Calculated properties

1. Na2MgSeS [I212121]: PBE0 (remark: doubtful: it includes the strain energy of another functional's geometry) mixing energy relative to Na2MgSe2 and Na2MgS2 in the P-4m2 structure 0.856 meV/atom